TaWO5 (space group Amm2), biaxially strained by +4.5% in the (100) plane by PET-OMAD-S (machine-learned potential) -> total energy per atom referenced to zero strain 81.23 meV atom⁻¹, average in-plane normal stress (+ tensile, − compressive) 19.02 GPa
HfTiSi4 (space group Amm2), -1% uniaxial deformation along [001] by PET-MAD-S 1.6 (machine-learned potential) -> total energy per atom referenced to zero strain 0.811 meV atom⁻¹, uniaxial stress (tension positive) -1.745 GPa
Cd2PI (space group R3m), +2% uniaxial deformation along [1-100] by DFT (LDA) -> total energy per atom referenced to zero strain 2.033 meV atom⁻¹, uniaxial stress (tension positive) 1.102 GPa
BaPt2S3 (space group P4_12_12), biaxially strained by -0.8% in the (001) plane by PET-OMAD-S (machine-learned potential) -> total energy per atom referenced to zero strain 0.821 meV atom⁻¹, average in-plane normal stress (+ tensile, − compressive) -0.701 GPa